Calculated properties

| crystal | case | theory | remark | 50% accumulation frequency of the lattice thermal conductivity [THz] | phonon MFP Λ at κ_cum/κL = 50% [nm] |
|---|---|---|---|---|---|
| 3C-SiC | B incorporated on the Si sublattice (B_Si), -1 charge state, 1 × 10²⁰ defects per cm³, at 300 K within the relaxation time approximation, excluding scattering by free carriers | r²SCAN + T-matrix and Boltzmann transport | this method missed its lab check on dopants that give free carriers; the defect's scattering is probably a little low | 4.6 | 760 |